compound & space group & theory & result \\
\hline
NaNi(SO₄)F & C2/c & r2SCAN+U & absolute value of the nuclear quadrupole coupling constant of nickel 25.0 MHz; highest NQR transition frequency for Ni 12.6 MHz; EFG tensor eigenvalue Vzz for S 0.52 ×10²¹ V/m²; EFG asymmetry (S) 0.64; absolute value of the nuclear quadrupole coupling constant of sulfur 0.873 MHz; highest NQR transition frequency for S 0.465 MHz \\
Mg₂SbSe & R3̄m & DFT (r2SCAN) & absolute value of the nuclear quadrupole coupling constant of antimony 338 MHz; highest NQR transition frequency for Sb 101 MHz; EFG tensor eigenvalue Vzz for Se 1.41 ×10²¹ V/m²; EFG asymmetry (Se) 0.00 \\
Gd₅CoSb₂ & Pnma & r2SCAN+rVV10 & absolute value of the nuclear quadrupole coupling constant of antimony 53.4 MHz; highest NQR transition frequency for Sb 14.2 MHz \\
ScHf₃Te₈ & R3̄m & r2SCAN+rVV10 & absolute value of the nuclear quadrupole coupling constant of hafnium 783 MHz; highest NQR transition frequency for Hf 165 MHz \\
RbLiSi₂O₅ & P2₁ & DFT (r2SCAN) & absolute value of the nuclear quadrupole coupling constant of lithium 0.208 MHz; highest NQR transition frequency for Li 0.109 MHz \\
CsGdCdSe₃ & Cmcm & r2SCAN+rVV10 & absolute value of the nuclear quadrupole coupling constant of gadolinium 226 MHz; highest NQR transition frequency for Gd 117 MHz; EFG tensor eigenvalue Vzz for Cd -7.20 ×10²¹ V/m²; EFG asymmetry (Cd) 0.03 \\
SrPdSnGe₂ & I4mm & DFT (r2SCAN) & absolute value of the nuclear quadrupole coupling constant of palladium 13.6 MHz; highest NQR transition frequency for Pd 4.07 MHz; EFG tensor eigenvalue Vzz for Sn -7.74 ×10²¹ V/m²; EFG asymmetry (Sn) 0.00; EFG tensor eigenvalue Vzz for Ge 9.24 ×10²¹ V/m²; EFG asymmetry (Ge) 0.20 \\
CaGeSe2 & Pm & r2SCAN+rVV10 & absolute value of the nuclear quadrupole coupling constant of germanium 13.0 MHz; highest NQR transition frequency for Ge 2.17 MHz \\
HfZrCu₃ & Cmcm & DFT (r2SCAN) & absolute value of the nuclear quadrupole coupling constant of zirconium 12.7 MHz; highest NQR transition frequency for Zr 3.72 MHz \\
LiMgMoF₆ & P3̄1c & r2SCAN+U & absolute value of the nuclear quadrupole coupling constant of magnesium 0.614 MHz; highest NQR transition frequency for Mg 0.184 MHz; EFG tensor eigenvalue Vzz for Mo 1.81 ×10²¹ V/m²; EFG asymmetry (Mo) 0.00; absolute value of the nuclear quadrupole coupling constant of molybdenum 0.963 MHz; highest NQR transition frequency for Mo 0.289 MHz \\
GdCo₂B₂C & I4/mmm & DFT (r2SCAN) & absolute value of the nuclear quadrupole coupling constant of cobalt 51.2 MHz; highest NQR transition frequency for Co 11.0 MHz; EFG tensor eigenvalue Vzz for B -1.07 ×10²¹ V/m²; EFG asymmetry (B) 0.00; absolute value of the nuclear quadrupole coupling constant of boron 1.05 MHz; highest NQR transition frequency for B 0.525 MHz \\
Y2RuGeSi & C2/m & DFT (r2SCAN) & absolute value of the nuclear quadrupole coupling constant of germanium 46.3 MHz; highest NQR transition frequency for Ge 7.60 MHz; EFG tensor eigenvalue Vzz for Si -3.25 ×10²¹ V/m²; EFG asymmetry (Si) 0.83 \\
MgNi2Si & P63/mmc & DFT (r2SCAN) & absolute value of the nuclear quadrupole coupling constant of nickel 5.40 MHz; highest NQR transition frequency for Ni 2.70 MHz; EFG tensor eigenvalue Vzz for Si 6.04 ×10²¹ V/m²; EFG asymmetry (Si) 0.00 \\
ScZr2Fe & Pnma & DFT (r2SCAN) & absolute value of the nuclear quadrupole coupling constant of zirconium 28.4 MHz; highest NQR transition frequency for Zr 8.06 MHz; EFG tensor eigenvalue Vzz for Fe 4.18 ×10²¹ V/m²; EFG asymmetry (Fe) 0.96 \\
Li2Ti2Pt2GaAl & P-4m2 & DFT (r2SCAN) & absolute value of the nuclear quadrupole coupling constant of gallium 1.32 MHz; highest NQR transition frequency for Ga 0.662 MHz; EFG tensor eigenvalue Vzz for Al -0.096 ×10²¹ V/m²; EFG asymmetry (Al) 0.00; absolute value of the nuclear quadrupole coupling constant of aluminum 0.339 MHz; highest NQR transition frequency for Al 0.102 MHz \\
Cs₂Rb₂RhO₄ & C2/m & DFT (r2SCAN) & absolute value of the nuclear quadrupole coupling constant of oxygen 4.49 MHz; highest NQR transition frequency for O 1.34 MHz \\
Pb₂GaSbS₅ & Cmc2₁ & DFT (r2SCAN) & absolute value of the nuclear quadrupole coupling constant of antimony 218 MHz; highest NQR transition frequency for Sb 65.3 MHz \\
Na₂ZrBr₆ & R3̄ & r2SCAN+rVV10 & absolute value of the nuclear quadrupole coupling constant of zirconium 0.575 MHz; highest NQR transition frequency for Zr 0.173 MHz; EFG tensor eigenvalue Vzz for Br 12.0 ×10²¹ V/m²; EFG asymmetry (Br) 0.05; absolute value of the nuclear quadrupole coupling constant of bromine 89.5 MHz; highest NQR transition frequency for Br 44.7 MHz \\
Y₂NBr₂Cl & C2/m & r2SCAN+rVV10 & absolute value of the nuclear quadrupole coupling constant of chlorine 6.73 MHz; highest NQR transition frequency for Cl 3.37 MHz \\
MnTaS4 & P2/m & r2SCAN+rVV10 & absolute value of the nuclear quadrupole coupling constant of tantalum 1118 MHz; highest NQR transition frequency for Ta 219 MHz \\
SrCu₂GaAl₂ & Cmcm & DFT (r2SCAN) & absolute value of the nuclear quadrupole coupling constant of copper 9.74 MHz; highest NQR transition frequency for Cu 5.10 MHz; EFG tensor eigenvalue Vzz for Ga -4.20 ×10²¹ V/m²; EFG asymmetry (Ga) 0.26; absolute value of the nuclear quadrupole coupling constant of gallium 17.4 MHz; highest NQR transition frequency for Ga 8.78 MHz \\
Ta₂VMn & P4/mmm & DFT (r2SCAN) & absolute value of the nuclear quadrupole coupling constant of vanadium 1.82 MHz; highest NQR transition frequency for V 0.390 MHz; EFG tensor eigenvalue Vzz for Mn -1.69 ×10²¹ V/m²; EFG asymmetry (Mn) 0.00; absolute value of the nuclear quadrupole coupling constant of manganese 13.5 MHz; highest NQR transition frequency for Mn 4.05 MHz \\
CuAlTe₂ (copper aluminum telluride) & Pm & r2SCAN+rVV10 & absolute value of the nuclear quadrupole coupling constant of aluminum 0.957 MHz; highest NQR transition frequency for Al 0.278 MHz \\
Ac₂MnCrO₆ & Cmmm & r2SCAN+U & absolute value of the nuclear quadrupole coupling constant of chromium 8.17 MHz; highest NQR transition frequency for Cr 4.45 MHz; EFG tensor eigenvalue Vzz for Ac 2.38 ×10²¹ V/m²; EFG asymmetry (Ac) 0.31 \\